Calculated properties

## HfZrO4 [Pc], La on Hf's site next to Ti on Hf's site, polar orthorhombic phase, Hf and Zr in alternate (001) planes, charge 0, spin 1/2, about C1 symmetry, nucleus: Zr with 7 O at 2.03 to 2.24 Å, 3.21 Å from the atom with the most spin
HSE06 hybrid DFT results
remark: hardly checked against measurements for such a metal; a lower, rearranged state exists; the isotropic part lacks core polarization
Zr-91 spin-dipolar hyperfine constant A<sub>dip</sub> (A∥ = A<sub>iso</sub> + 2A_dip): -0.30 MHz